{"compound": "hydroxylated MgO(111) surface with 13.1 bridging OH groups per nm²", "system": "surface Mg atom (bonded to 5 O; 1.1 Å below the adsorbate-free surface's top heavy atom) beside intact adsorbed SiH2Cl2, 1.09 nm⁻² coverage", "method": "PBEsol ΔSCF on r²SCAN+rVV10 geometries", "remark": "its lab check passed, but had no case like this; its calibration, in a metal, may not carry over; at best metastable, as a reacted form is lower; a bond of the surface opens", "Mg 2p3/2 core ionization energy (relative to the vacuum level of the surface with no adsorbate, calibrated using one experimental peak) [eV]": 51.71}